Crystal	Symmetry	Case	Method	Result
PuIr3B2	P6/mmm	Ir-193 Moessbauer spectrometry	r²SCAN	electric field gradient asymmetry η at the iridium nucleus 0.69
Mn4AuGeN2	P-6m2	-	r²SCAN	electric field gradient asymmetry η at the nitrogen nucleus 0.67